Computed values

molybdenum disilicide (I4/mmm, #139), vacancy-mediated migration of Al, substituting for Si, as a complex with a vacant Si site
functional: PBEsol on r2SCAN geometries
remark: not checked against measurements; may not be converged with the cell's size
solute-vacancy binding energy (positive if they attract): -0.13 eV